First-principles data

Zn₂Al₃ (space group P3̄m1, trigonal), (0001) face, t_film = 11.5 Å | r²SCAN | work function: 3.9 eV
Nb₂WMo₄ (space group Fmm2, orthorhombic), (100) face, t_film = 4.7 Å | r²SCAN | work function: 3.9 eV
GaSnBi, (110)-oriented film, thickness ~12 Å, In replacing the outermost Ga atoms | GGA-PBEsol | work function: 4.0 eV
Sr₄Ca₃Au₂ (space group C2/m, monoclinic), (010) face, t_film = 6.2 Å | HISS | work function: 2.7 eV
FeRh₄Si₂ (space group R3̄m, rhombohedral), (101̄1) face, t_film = 10.4 Å | GGA-PBEsol | work function: 4.5 eV
TiAg₄ (space group I4/m, tetragonal), (100) face, t_film = 12.8 Å | r²SCAN | work function: 4.3 eV
Ti2Co (space group I4/mmm), (110) surface, 10.4 Å film | BLYP | work function: 3.0 eV
WHg₂TlF₆ (space group Immm, orthorhombic), (001) face, t_film = 9.7 Å | HSE | work function: 4.1 eV
Ta₄Ir (space group I4/m, tetragonal), (101) face, t_film = 9.0 Å | HLE17 | work function: 4.0 eV
Y₄Ru₂Ag (space group R3̄m, rhombohedral), (101̄1) face, t_film = 8.2 Å | r²SCAN | work function: 2.5 eV
Hf3C2 (space group R-3m), (11-20) surface, 9.8 Å film | r²SCAN | work function: 3.2 eV
Ag₂CrBr₆ (space group R3̄, rhombohedral), 2D form, 2 layers thick | MGGAC | work function: 6.8 eV